According to r2SCAN, a Zn atom (bonded to 5 O; 2.81 Å from the defect) at an O vacancy holding one H (charge -1; as H on metal; the missing O was bonded to 3 In and 1 Zn; nearest metals Zn at 1.7 Å, In at 2.0 Å, In at 2.3 Å, In at 2.3 Å and Zn at 3.0 Å) in am-InGaZnO4 (remark: not checked against measurements; a learned potential made the glass; it may ionize in a larger cell; metals trap two of the electrons, and in HSE06 such forms are almost never as stable as charge +1; without the cell's charged background, about 0.2 eV higher per unit of positive charge; with the core hole its sign may differ) has a Zn 1s binding energy shift in the initial-state approximation, relative to the Zn mean in the pristine film of 0.01 eV and a change in the atom's initial-state Zn 1s binding energy on introducing the defect of -0.01 eV.